The reaction O-H* + Ru(tmm)(CO)3 → O-Ru(CO)3(tmm·H)* (Ru(tmm)(CO)3 = tricarbonyl(trimethylenemethane)ruthenium) on methylated amorphous SiO2 as a model for SiOCH, with 2.8 Si–CH3 nm⁻² and 1.4 OH nm⁻² (1.45 nm² supercell) was studied in optB88-vdW//r²SCAN+rVV10 (remark: not checked against measurements; one patch of a glass that a learned potential made; the slab may have a lower form), where its reaction energy with the products still adsorbed, referenced to the separated reactants equals -1.03 eV.

the reaction CH2C(C)CH* + O* → CH2C(C)C* + OH* on the Ru(0001) surface was studied in optB88-vdW//rev-vdW-DF2 (remark: not checked against measurements), where its reaction energy relative to isolated adsorbed species, without coadsorbate interactions equals 1.01 eV.

Within r²SCAN+rVV10//rev-vdW-DF2, SiH3OH* → SiH2OH* + H* on Mo(111) (remark: not checked against measurements) is found to have a reaction energy relative to isolated adsorbed species, without coadsorbate interactions of -1.77 eV.